First-principles data

crystal	space group	functional	canting angle [deg]	weak ferromagnetic component of the moment per magnetic ion [μB]
iron(III) tantalate	No. 109	r2SCAN+U with spin-orbit coupling	0.00	0.000
TlFeO₃	No. 62	r2SCAN+U with spin-orbit coupling	0.58	0.047